Calculated properties

MnTiSe4 in C2/m, No. 12 by rev-vdW-DF2 => average volume per atom 20.8 Å3/atom
In3Cu4ScO8 in P2/m, No. 10, P(O) center (site 2 of 4), site fraction 1/16 by HSE06 => theoretical E_LUMO − E_HOMO 0.000 eV, total spin moment m_s of the cell 1 μ_B, maximum site-projected spin moment 0.268 μ_B